| Crystal | Space group | Case | Method | Si–Te nearest-neighbour bond length for charge +1 [Å] | Silicon displacement from the lattice site in the +1 charge state [Å] | Si–Te nearest-neighbour bond length for charge -1 [Å] | Silicon displacement from the lattice site in the -1 charge state [Å] |
|---|---|---|---|---|---|---|---|
| BiSbTe3 | P2/m | Si on Sb's site, an ordered alloy | HSE06 | 2.55 | 0.79 | 2.76 | 0.04 |